Calculated properties

Formula & Symmetry & Theory & Result \\
\hline
orthorhombic CsPO₂F₂ & No. 62 & PBE0 & calculated min. direct gap 7.82 eV; theoretical density 3.12 g/cm^3; energy above the convex hull of competing phases -10 meV per atom \\
orthorhombic PbHgK₂ & No. 63 & HSE & calculated min. direct gap 0.37 eV \\
triclinic Ni₂K₆O₇ & No. 2 & r²SCAN & calculated min. direct gap 0.30 eV \\
rhombohedral Bi₂SrBaO₆ & No. 146 & HSE & calculated min. direct gap 2.17 eV; theoretical density 7.65 g/cm^3; energy above the convex hull of competing phases 21 meV per atom \\
Sr2ScOsO6 & I4/m & r²SCAN & calculated min. direct gap 1.13 eV \\
orthorhombic CoBaS₂ & No. 63 & r2SCAN+rVV10 & calculated min. direct gap 1.25 eV \\
triclinic Au₃BiI₄Br₂ & No. 2 & HSE & calculated min. direct gap 1.67 eV \\
rhombohedral BiMg₄KP₂ & No. 166 & HSE & calculated min. direct gap 1.65 eV \\
monoclinic Mg₂Na₃SbO₆ & No. 12 & HSE & calculated min. direct gap 5.29 eV \\
Lu2BiO4Cl & Cmcm & GGA-PBE & calculated min. direct gap 2.52 eV \\
tetragonal CsAuCl3 perovskite & I4/mmm & HSEsol & calculated min. direct gap 1.58 eV; calculated band gap with SOC 1.50 eV; theoretical density 4.84 g/cm^3; energy above the convex hull of competing phases -11 meV per atom \\
tetragonal NiKO₂ & No. 92 & r2SCAN+U & calculated min. direct gap 1.83 eV \\